Simulation summary

non-crystalline In-Zn oxide of metal composition In:Zn = 2:1, O atom (bonded to 3 In and 1 Zn; 3.34 Å from the defect) at an O vacancy with one H 2.8 Å away (charge -1; as H on metal; the missing O was bonded to 3 In; the metals nearest to the vacant site are In at 1.4 Å, Zn at 2.0 Å, Zn at 2.4 Å, In at 2.5 Å and Zn at 3.2 Å) / LAK on r2SCAN geometries (remark: such values missed their lab check; a learned potential made the glass; the structure isn't a minimum in HSE06; it may ionize in a larger cell; metals trap two of the electrons, and in HSE06 such forms are almost never as stable as charge +1) / nuclear quadrupole coupling constant C_Q of ¹⁷O: 1.94 MHz
luzonite Ga$_3$AlAs$_4$, Ru on the Ga site, alloy with ordered site occupancies / DD-RSH-CAM / nearest-neighbour Ru–As distance, charge state +1: 2.36 Å / Ru off-site displacement, q = +1: 0.02 Å / nearest-neighbour Ru–As distance, charge state 0: 2.38 Å / Ru off-site displacement, q = 0: 0.12 Å / nearest-neighbour Ru–As distance, charge state -1: 2.42 Å / Ru off-site displacement, q = -1: 0.01 Å
tantalum boride (TaB$_2$) [P6/mmm], oxygen trapped by the boron vacancy, O 1-fold coordinated to B, vacancy creation included, O from H$_2$O precursor giving off H$_2$, B removed to its elemental phase / r²SCAN (remark: not checked against measurements; the real crystal is probably full of vacancies, unlike this ideal one) / energy of solution ΔE$_{sol}$ (ZPE not included): 2.82 eV / E$_{sol}$ (with ZPE): 2.62 eV
isolated Au atom on a MoS$_2$ monolayer under 1.5% in-plane biaxial tensile strain / rev-vdW-DF2 (remark: the same calculation in r2SCAN+rVV10 missed its lab check on metal adatoms) / E$_b$ of the adatom relative to the free atom (negative = bound): -0.917 eV